{"compound": "amorphous mixed oxide of indium, gallium and zinc in the atomic proportions 2:1:2", "system": "O atom (bonded to 1 In, 1 Ga and 1 Zn; 2.50 Å from the defect) at interstitial H (charge +1; as a hydroxyl; nearest metals Ga at 2.4 Å, In at 2.4 Å, In at 2.7 Å, Zn at 2.8 Å and Zn at 3.0 Å)", "method": "LAK on r2SCAN geometries", "remark": "such values missed their lab check; a learned potential made the glass; the sign means little, as η is near 1", "NQCC C_Q for ¹⁷O [MHz]": -4.49}
{"compound": "low-density amorphous structure of InGaZnO4 at 5.53 grams per cubic centimetre", "system": "In atom (bonded to 5 O; 3.35 Å from the defect) at an O vacancy holding one H (charge -1; as H on metal; the missing O was bonded to 1 In, 1 Ga and 2 Zn; nearest metals Zn at 1.9 Å, Ga at 1.9 Å, In at 2.3 Å, Zn at 2.4 Å and Ga at 3.5 Å)", "method": "r²SCAN", "remark": "such values missed their lab check, which had only other elements; a learned potential made the glass; it may ionize in a larger cell; metals trap two of the electrons, and in HSE06 such forms are almost never as stable as charge +1", "¹¹⁵In C_Q [MHz]": -96, "EFG tensor asymmetry": 0.83}
{"compound": "vacancy-compensated Fe-doped Pca2₁ Hf0.5Zr0.5O2, Fe on 6.25% of cation sites and vacancies on 1.56% of O sites", "system": "stress-free boundary conditions, one quasirandom Hf15Zr15Fe2O63 simulation cell, whole-cell polarization switching that swaps polar and spacer layers", "method": "PBEsol", "remark": "not checked against measurements; another path to the same state is lower", "polarization reversal barrier [meV per formula unit]": 88.1}
{"compound": "an isolated pair of neutral Zn and Sb atoms", "system": "lowest electronic state found, relative to the separate atoms", "method": "scalar-relativistic ωB97M-V", "remark": "not checked against measurements", "E_int at R = 0.7 Å [eV]": 718.1, "E_int at R = 0.8 Å [eV]": 442.7, "E_int at R = 0.9 Å [eV]": 274.6, "E_int at R = 1 Å [eV]": 169.1, "E_int at R = 1.1 Å [eV]": 105.5, "E_int at R = 1.2 Å [eV]": 67.16}
{"compound": "Ni in place of one Ti atom 1.3 Å below the Al-terminated Al3Ti(110) surface", "method": "rev-vdW-DF2", "remark": "this method missed its lab check on pure metals", "Ni-for-Ti replacement energy (reference states: ferromagnetic solid for Ni, elemental solid for Ti) [eV]": 1.08, "solute segregation energy (zero at the corresponding site 4.0 Å deep, negative where this site is more stable) [eV]": 0.24}
{"compound": "Si(111), with one F on each top Si atom", "system": "etch step (*Si)3Si• + CF3I(g) → (*Si)3SiI + CF3(g) (the dangling bond taking I from CF3I), 1.15 nm² cell", "method": "r2SCAN+rVV10", "zero-point correction to the adsorption energy before reaction [eV]": 0.01, "ZPVE correction to ΔE_rxn (separated products relative to separated reactants) [eV]": -0.02}
{"compound": "amorphous Ga-Zn-O with Ga:Zn = 1:1", "system": "O atom (neighbours Ga at 1.82 Å (which has 4 O), Zn at 1.97 Å (3 O), Zn at 1.98 Å (4 O); 2.76 Å from the defect) at interstitial H (charge -1; as H on metal; nearest metals Zn at 1.7 Å, Zn at 1.9 Å, Ga at 2.4 Å, Ga at 3.2 Å and Zn at 3.3 Å)", "method": "r²SCAN", "remark": "such values missed their lab check; a learned potential made the glass; usually not the lowest form at this charge", "NQCC C_Q for ¹⁷O [MHz]": 3.96, "EFG tensor asymmetry": 0.43}
{"compound": "pristine rutile TiO2(110) after adsorption of 0.9 HBr/nm²", "system": "periodic surface cell, 1.15 nm² in area", "method": "r2SCAN+rVV10", "remark": "sensitive to the slab's thickness", "mean net atomic charge (Bader) before modification, surface O that gains 1 added H neighbours [e]": -1.04, "mean QTAIM (Bader) atomic charge of surface O in the modified surface, 1 added H attached [e]": -1.24, "⟨d(O–Ti)⟩ of the intact back bonds before modification for surface O bonded to 1 of the added H atoms [Å]": 1.818, "mean interatomic distance along intact O–Ti back bonds in the modified surface, for surface O binding 1 added H [Å]": 2.003}
{"compound": "RuF4(a) → RuF3(a) + F(a) on the Al-terminated (100) face of RuAl", "method": "r2SCAN+rVV10//rev-vdW-DF2", "remark": "this method puts whole depositions too far uphill", "reaction energy relative to isolated adsorbed species, without coadsorbate interactions [eV]": 0.58}
{"compound": "gas-phase dissociative ionization e⁻ + IrMeF → IrMe⁺ + F + 2 e⁻", "method": "r2SCAN-D4//ωB97X-D3(BJ)", "remark": "not checked against measurements; a ground state's spin is unsure", "thermochemical threshold at 0 K [eV]": 12.52}
{"compound": "amorphous SiO2 with 4.1 OH per nm²", "system": "reaction OH* + BuPO3H2 → O2P(OH)Bu* + H2O (BuPO3H2 = butylphosphonic acid), 1.45 nm² cell", "method": "r2SCAN+rVV10", "remark": "one patch of a glass that a learned potential made; the slab has a lower form", "q_Bader of the reacting Si atom at the transition state [e]": 3.36, "q_Bader of the reacting H atom at the transition state [e]": 0.66}
{"compound": "SiO2 on (001) silicon (model 3)", "system": "Si atom (bonded to 4 O at 1.60 to 1.65 Å; 4.8 Å from the defect's centre; 3.0 Å into the amorphous SiO2 from the interface) at interstitial H (charge +1; 4.8 Å into the amorphous SiO2 from the interface) in a stack", "method": "r2SCAN ΔSCF on HSE06 geometries", "remark": "atoms' shifts narrowly missed their lab check; one small model of the interface; the frozen core made Si's shifts 12% too large in test molecules", "defect-induced shift in the Si 2p binding energy of the same atom [eV]": 0.70}
{"compound": "CCHCCO on the (10-15) surface of ruthenium", "method": "r2SCAN+rVV10//rev-vdW-DF2", "remark": "the same calculation in rev-vdW-DF2 missed its lab check", "formation energy relative to CH4(g), H2O(g) and H2(g) [eV]": 4.87}
{"compound": "initially bare Si0.5Ge0.5(100), with buckled dimers (p(2×2)), after adsorbing 8.2 F per nm²", "system": "periodic surface cell, 1.23 nm² in area", "method": "r2SCAN+rVV10", "remark": "a rebuilt layer, which a real surface needn't reach; one random arrangement of the alloy", "mean net atomic charge (Bader) before modification, surface Si that gains 2 added F neighbours [e]": 0.10, "bond distance before modification, averaged over the intact back bonds to the Ge and Si neighbors of surface Si that goes on to bind 2 added F [Å]": 2.384, "mean bond distance ⟨r⟩ after surface treatment for the surviving backbonds to Ge and Si of a surface Si atom with 2 newly attached F [Å]": 2.394}
{"compound": "ordered Hf0.5Zr0.5O2", "space_group": "Cmmm", "system": "B interstitial (B_i)", "method": "r2SCAN with HSE06 band edges", "remark": "a lower state may be missing", "zero-phonon line energy E_ZPL for capture of a hole by the defect with charge -3 [eV]": 4.39, "relaxation energy for hole capture in charge state -3 [eV]": 0.95, "avg. phonon energy (h⁺ capture at q = -3) [meV]": 59, "Huang–Rhys factor S (lower bound, hole capture, q = -3)": 16.0, "classical activation energy for non-radiative capture of a hole by the defect with charge -3 [eV]": 3.13, "PL FWHM (300 K, hole capture, initial charge -3) [eV]": 0.62}
{"compound": "titanium nitride (TiN)", "space_group": "Fm-3m", "system": "chlorine trapped by the titanium vacancy, Cl coordinated by 6 N and 4 Ti", "method": "r2SCAN+rVV10 on rescaled r2SCAN geometries", "remark": "not checked against measurements; the small cell strains the interstitial, raising its energy", "interstitial Cl–vacancy binding energy without zero-point correction (positive = attractive) [eV]": 2.83, "energy released when the vacancy captures an interstitial Cl atom (positive if exothermic, with r²SCAN zero-point correction) [eV]": 2.83}